DFT results

DFT (PBE) gives an isolated sheet of IrRuCl$_{6}$ a density of states within about 0.2 eV of the Fermi level of 0.900 states/eV per atom, a spin polarisation near the Fermi level of -95.97 % and a largest spin moment on one atom of 0.695 μB.

DFT (PBEsol) gives tetragonal AgInTe$_{2}$ [P4/mmm] a density of states within about 0.2 eV of the Fermi level of 0.429 states/eV per atom, a mean Fermi velocity of 8.175 10⁵ m/s, a shear modulus (Hill average) of 25.86 GPa, a Young's modulus (Hill average) of 68.02 GPa, an energy relative to the I-42d structure of 72.60 meV/atom and a Poisson's ratio (Hill average) of 0.315.

TPSS predicts that tetragonal ThOs$_{2}$Si$_{2}$ [I4/mmm] (-1.5% uniaxial deformation along [001]) has a density of states within about 0.2 eV of the Fermi level of 0.472 states/eV per atom.

rSCAN gives Li3In [I4/mmm] (on the lattice of Li3Al) a density of states within about 0.2 eV of the Fermi level of 0.324 states/eV per atom and a mean Fermi velocity of 7.909 10⁵ m/s.

revPBE gives hexagonal Ni$_{2}$Ge [P6$_{3}$/mmc] a density of states within about 0.2 eV of the Fermi level of 0.633 states/eV per atom.

LDA (VWN) gives orthorhombic Ag$_{3}$Ni$_{3}$Sn$_{2}$ [Pmm2] a density of states within about 0.2 eV of the Fermi level of 0.666 states/eV per atom.

rev-vdW-DF2 predicts that 1T-TiSe$_{2}$ [P$\bar{3}$m1] ((0001)-plane biaxial strain: +1%) (remark: doubtful: the average over energy may be far from the value at the Fermi level itself, and can even change the other way) has a density of states within about 0.2 eV of the Fermi level of 0.341 states/eV per atom.

DFT (PBEsol) gives monoclinic W$_{3}$Ge$_{2}$Si$_{4}$ [C2/m] (strained +4.5% in shear between [001] and [010]) a density of states within about 0.2 eV of the Fermi level of 0.151 states/eV per atom, an energy relative to the unstrained cell of 15.84 meV/atom and a shear stress of 7.992 GPa.

PW91 gives orthorhombic RuCr$_{2}$MoN$_{4}$ [Pmm2] a density of states within about 0.2 eV of the Fermi level of 0.611 states/eV per atom.

r2SCAN meta-GGA gives rhombohedral LiOsO$_{3}$ [R$\bar{3}$c] a density of states within about 0.2 eV of the Fermi level of 0.521 states/eV per atom.

optB86b-vdW gives tetragonal WNbSi$_{4}$ [P4/mmm] a density of states within about 0.2 eV of the Fermi level of 0.243 states/eV per atom.

DFT (PBE) predicts that trigonal PdCo$_{2}$ [P$\bar{3}$m1] has a density of states within about 0.2 eV of the Fermi level of 0.900 states/eV per atom, a mean Fermi velocity of 3.633 10⁵ m/s, a spin polarisation near the Fermi level of -62.63 % and a largest spin moment on one atom of 1.803 μB.

revPBE gives monoclinic Ag$_{2}$CuSn [P2$_{1}$/m] a density of states within about 0.2 eV of the Fermi level of 0.247 states/eV per atom.

DFT-LDA predicts that trigonal RhCo$_{2}$ [P$\bar{3}$m1] has a density of states within about 0.2 eV of the Fermi level of 1.482 states/eV per atom, a mean Fermi velocity of 2.908 10⁵ m/s, a spin polarisation near the Fermi level of -9.89 % and a largest spin moment on one atom of 1.607 μB.

DFT (PBE) predicts that hexagonal ordered Na$_{0.5}$Li$_{0.5}$Te [P6$_{3}$/mmc] ((0001)-plane biaxial strain: +0.75%) (remark: doubtful) has a density of states within about 0.2 eV of the Fermi level of 0.079 states/eV per atom.

rev-vdW-DF2 predicts that VReS2Te2 [P-6m2] (+0.75% equibiaxial strain in (0001)) has a density of states within about 0.2 eV of the Fermi level of 0.735 states/eV per atom, an energy relative to the unstrained cell of 1.263 meV/atom and a mean in-plane stress, positive in tension of 1.106 GPa.

DFT (PBE) gives post-perovskite CaIrO$_{3}$ ((001)-plane biaxial strain: +0.8%) a density of states within about 0.2 eV of the Fermi level of 0.675 states/eV per atom and a largest spin moment on one atom of 0.000 μB.

r2SCAN meta-GGA gives monoclinic ZrPdTe$_{2}$S$_{2}$ [P2/m] a density of states within about 0.2 eV of the Fermi level of 0.234 states/eV per atom.

DFT-LDA gives trigonal Co$_{2}$Au$_{3}$In$_{3}$ [P3m1] (-1.5% uniaxial deformation along [0001]) a density of states within about 0.2 eV of the Fermi level of 0.515 states/eV per atom, a spin polarisation near the Fermi level of -22.98 %, a largest spin moment on one atom of 1.577 μB and a uniaxial stress, positive in tension of -0.525 GPa.

DFT (PBEsol) gives PtNi3Ge4 [R3] (on the lattice of PtNi3Si4) a density of states within about 0.2 eV of the Fermi level of 0.346 states/eV per atom.

rev-vdW-DF2 predicts that PtGeSb2Te5 [P3m1] (-1.5% biaxial strain in the (0001) plane) has a density of states within about 0.2 eV of the Fermi level of 0.559 states/eV per atom, an energy relative to the unstrained cell of 2.576 meV/atom and a mean in-plane stress, positive in tension of -0.917 GPa.

In the lab, FeNi3 (Pm-3m) shows an ordered moment of 2.97 μB (Cu3Au type, for Fe, ordered, neutron diffraction). revPBE gives L12 FeNi3 [Pm-3m] a density of states within about 0.2 eV of the Fermi level of 0.742 states/eV per atom, a mean Fermi velocity of 3.304 10⁵ m/s, a spin polarisation near the Fermi level of -59.84 % and a largest spin moment on one atom of 2.929 μB.

DFT (PBE) gives In2GaTe3 [P-3m1] (remark: doubtful) a density of states within about 0.2 eV of the Fermi level of 0.388 states/eV per atom.

DFT (PBE) predicts that rhombohedral Li$_{2}$MgPbGe$_{2}$ [R3m] has a density of states within about 0.2 eV of the Fermi level of 0.215 states/eV per atom.